{"compound": "hexagonal VSi₂", "space_group": "P6₂22", "method": "r2SCAN + defect scattering theory", "remark": "not checked against measurements; only the initial slope, as a whole at.% may add far less", "off-stoichiometry residual resistivity coefficient per at.% V excess, for V atoms occupying Si sites at low defect concentration [μΩ-cm]": 58.8, "Δρ_0 per at.% excess Si, V-vacancy-compensated, dilute limit [μΩ-cm]": 105}
{"compound": "tetragonal Al₃V", "space_group": "I4/mmm", "system": "D022 structure", "method": "RPBE + defect scattering theory", "remark": "not checked against measurements; only the initial slope, as a whole at.% may add far less; it's magnetic in only some functionals", "residual resistivity rise per at.% of V above stoichiometry, dilute limit, excess V replacing Al on the 2b Wyckoff site [μΩ-cm]": 112}